DFT results

Hf2AgCu [P4mm], (110) surface, 7.0 Å film
functional: r2SCAN meta-GGA
near-Fermi-level density of states (DOS, window half-width ≈ 0.2 eV): 0.726 states/eV per atom

ZrCuSn [#187]
functional: SCAN+rVV10
near-Fermi-level density of states (DOS, window half-width ≈ 0.2 eV): 0.425 states/eV per atom

CaRuIrSi2 [#119]
functional: DFT-LDA
near-Fermi-level density of states (DOS, window half-width ≈ 0.2 eV): 0.489 states/eV per atom

Ti3Zn2O [P4132], (001) surface, 8.4 Å film
functional: WC
near-Fermi-level density of states (DOS, window half-width ≈ 0.2 eV): 0.883 states/eV per atom

Fe4Pt3Ni(110) surface [#123], 9.4 Å thick layer
functional: HSEsol
near-Fermi-level density of states (DOS, window half-width ≈ 0.2 eV): 0.361 states/eV per atom
spin polarisation near the Fermi level: -38.11 %
maximum local spin moment: 3.574 Bohr magnetons

Sc5Co4Pd(110) surface [#123], 8.7 Å thick layer
functional: HSE06 hybrid DFT
near-Fermi-level density of states (DOS, window half-width ≈ 0.2 eV): 0.587 states/eV per atom

ScHfAg [Pnma], (001) surface, 12.0 Å film
functional: r2SCAN meta-GGA
near-Fermi-level density of states (DOS, window half-width ≈ 0.2 eV): 1.503 states/eV per atom

LuPtSn [#189]
functional: r2SCAN meta-GGA
near-Fermi-level density of states (DOS, window half-width ≈ 0.2 eV): 0.296 states/eV per atom